CaScMn2Ge2 (P-3m1); MACE-MPA-0 (machine-learned potential); modulus of rigidity (Hill average): 40.75 GPa; Hill Young's modulus EH: 97.83 GPa; elastic stiffness coefficient c11: 141.3 GPa; elastic stiffness coefficient c12: 44.03 GPa; elastic stiffness coefficient c13: 15.47 GPa; elastic stiffness coefficient c33: 83.07 GPa
copper chromium oxide (CuCrO₄) (Cmcm), uniaxial strain ε = -0.8% along [100]; r2SCAN meta-GGA (remark: doubtful: this method may have relaxed the cell to another structure than the given one); V/N: 11.6 Å^3/atom